formula, case, method, remark, average cation–NH bond length for 3-fold coordinated NH on the negative polar surface [Å], Bader charge averaged over NH species bonded to 3 cations at the surface with negative bound charge [e], mean bond length of oxygen with 3 cation neighbours on the negatively polarised face [Å], mean atoms-in-molecules (AIM) charge per O atom bonded to 3 cations at the negative (P−) polar face [e], mean bond length of oxygen with 4 cation neighbours on the negatively polarised face [Å], mean atoms-in-molecules (AIM) charge per O atom bonded to 4 cations at the negative (P−) polar face [e]
freestanding HfO₂ thin film with (111) orientation and 5 cation layers derived from the R3 bulk structure, "indexed on a 5.1 × 5.1 × 5.1 Å cell, with 2 × (O replaced by NH) on each face per 44 Å² cell, faces named by its polarization as cut", r2SCAN+rVV10, "not checked against measurements; the film left that phase as it relaxed, and what it became depends on the search", 2.31, -1.24, 2.18, -1.35, 2.19, -1.34